Crystal; Symmetry; Method; Remark; Result; observed
double perovskite IrNaO6Pr2; -; HSE06 hybrid DFT; 4f levels left out; computed minimum direct energy gap 1.59 eV; -
CaCl4CsK; I4mm, no. 107; r2SCAN+rVV10; -; computed minimum direct energy gap 5.68 eV; -
P2Se6TbTl; P21, no. 4; HSE06 hybrid DFT; 4f levels left out; "computed minimum direct energy gap 2.34 eV; computed Eg^SOC 2.04 eV; computed SOC-corrected minimum direct gap 2.32 eV"; -
In2O9Sc4; P-3c1, no. 165; GW (G₀W₀@r2SCAN); -; "computed minimum direct energy gap 5.85 eV; spectral weight of the quasiparticle peak at the VBM 0.77; Z_CBM 0.83; computed Eg^SOC 5.85 eV; computed SOC-corrected minimum direct gap 5.85 eV"; -
AlHTe; P1; HSE06 hybrid DFT; -; "computed minimum direct energy gap 3.09 eV; computed Eg^SOC 2.17 eV; computed SOC-corrected minimum direct gap 3.06 eV"; -
Bi2O3; R-3c, no. 167; HSE06 hybrid DFT; -; "computed minimum direct energy gap 3.70 eV; computed Eg^SOC 2.99 eV; computed SOC-corrected minimum direct gap 3.43 eV"; "Bi2O3 (cubic): band gap 2.9 eV (300 K, approximate); Bi2O3 (β, tetragonal, P-421c): band gap 2.58 eV"
AsI6KTl2; R3, no. 146; r2SCAN+rVV10; -; "computed minimum direct energy gap 2.57 eV; computed Eg^SOC 2.21 eV"; -
Np2Ti2O5S2; I4/mmm; HSE06 hybrid DFT; -; computed minimum direct energy gap 0.51 eV; -
NbPS6; I41/acd, no. 142; HSE06 hybrid DFT; -; "computed minimum direct energy gap 1.27 eV; computed Eg^SOC 1.28 eV"; -
Cs2Rh3S4; Fmmm; HSE06 hybrid DFT; -; computed minimum direct energy gap 1.64 eV; -
KNbO6W; Ima2, no. 46; HSE06 hybrid DFT; -; "computed minimum direct energy gap 4.69 eV; computed Eg^SOC 4.57 eV; computed SOC-corrected minimum direct gap 4.59 eV"; -
O6Ra2ReZn; Fm-3m, no. 225; HSE06 hybrid DFT; -; computed minimum direct energy gap 1.27 eV; -